First-principles data

[r2SCAN meta-GGA] ordered Mg0.5Zn0.5O in Pmc21, Zr-on-Mg substitution, an ordered alloy: distance from the Zr atom to its nearest neighbour, O (charge +2) = 2.00 Å, displacement of the Zr atom from the lattice site (charge +2) = 0.07 Å